Calculations on In2NAs (space group R3m) with DFT-PBEsol (remark: without LO-TO splitting) yield a top optical phonon of 475 cm-1. With DFT-r2SCAN, we obtain for Nb3Cr (space group P4/mmm) (remark: without LO-TO splitting) a top optical phonon of 274 cm-1.